Simulation summary

We ran r2SCAN on the (010) surface of Ge2BiSbTe5 (space group Cm) (9.1 Å film) and found that its VBM depth below vacuum is 4.71 eV.

When the (11-20) surface of BaAu2 (space group P6/mmm) (7.2 Å thick) is calculated with r2SCAN, the electron work function is 3.12 eV.

We ran PBE+D3(BJ) on the (110) surface of NaCl-type RbH (8.4 Å thick) (remark: doubtful: it includes the strain energy of another functional's geometry) and found that its surface energy per unit area is 0.35 J m⁻².

When a neutral Pd interstitial in PdNiSi2 (space group P21/m) (32-atom cell) is calculated with PBE, the maximum host-atom displacement is 2.416 angstrom.